Calculations on a substitutional Sn impurity at the As site (site 1 of 3) in orthorhombic barium gold copper arsenide Ba2AuCu3As4 (C222) (1 in 12) with rev-vdW-DF2 yield a DOS near EF (about ±0.4 eV) of 0.356 states/eV per atom.

With HSE06, we obtain for TaMo3Ge7Si (Pm) a DOS near EF (about ±0.4 eV) of 0.175 states/eV per atom.

With HSE06, we obtain for a neutral C-on-N antisite (site 1 of 2) in trigonal Zr8Al2C3N3 (P-3m1) (48-atom cell) a DOS near EF (about ±0.4 eV) of 0.220 states/eV per atom.

Calculations on monoclinic barium gold sulfide Ba2AuS3 (C2/m) with HSE06 yield a DOS near EF (about ±0.4 eV) of 0.080 states/eV per atom.